Calculated properties

WNb (space group P21/m) was studied in HSEsol, where its density of states within about 0.2 eV of the Fermi level equals 0.547 states/eV per atom and its mean Fermi velocity equals 6.852 10⁵ m/s.

ZnCuAuTi (space group #216) was studied in r²SCAN+SOC, where its density of states within about 0.2 eV of the Fermi level equals 0.451 states/eV per atom and its mean Fermi velocity equals 3.899 10⁵ m/s.

Zn2Ni (space group #164) was studied in HSE06 hybrid DFT, where its density of states within about 0.2 eV of the Fermi level equals 0.346 states/eV per atom and its mean Fermi velocity equals 7.935 10⁵ m/s.

Within DFT-LDA, AlGa2CdLa (space group #119) is found to have a density of states within about 0.2 eV of the Fermi level of 0.414 states/eV per atom.

Within GAM, In2RhLi (space group #225) is found to have a density of states within about 0.2 eV of the Fermi level of 0.398 states/eV per atom and a mean Fermi velocity of 8.494 10⁵ m/s.

Cu2AgI4 (space group #111) (+1.2% biaxial strain in the (001) plane) was studied in GFN1-xTB (tight binding) (remark: doubtful: the average over energy may be far from the value at the Fermi level itself, and can even change the other way), where its density of states within about 0.2 eV of the Fermi level equals 1.229 states/eV per atom.

ZrAl2 (space group P6/mmm) was studied in HSEsol, where its density of states within about 0.2 eV of the Fermi level equals 0.298 states/eV per atom and its mean Fermi velocity equals 8.022 10⁵ m/s.

InPtAu2 (space group #139) was studied in DFT-LDA, where its density of states within about 0.2 eV of the Fermi level equals 0.363 states/eV per atom and its mean Fermi velocity equals 9.241 10⁵ m/s.

TaTiGe (space group #59) was studied in optB88-vdW, where its density of states within about 0.2 eV of the Fermi level equals 0.677 states/eV per atom.

Within DFT-LDA, Co4Sc2BCSi2 (space group #38) is found to have a density of states within about 0.2 eV of the Fermi level of 0.452 states/eV per atom.

CuRhTe4 (space group #10) was studied in optB88-vdW, where its density of states within about 0.2 eV of the Fermi level equals 0.348 states/eV per atom.

Within r2SCAN meta-GGA, AgY2C (space group #166) is found to have a density of states within about 0.2 eV of the Fermi level of 0.871 states/eV per atom, a mean Fermi velocity of 3.082 10⁵ m/s, a Drude plasma energy (mean over directions) of 3.542 eV, a Drude plasma energy (in the basal plane) of 3.848 eV, a Drude plasma energy (along c) of 2.834 eV and a resistivity times mean free path, ρλ (mean over directions) of 13.65 10⁻¹⁶ Ω m².